compound; symmetry; method; mean density of states in a window of roughly ±0.4 eV centred on EF [states/eV per atom]
hafnium tritelluride; No. 11; vdW-DF3-opt2; 0.337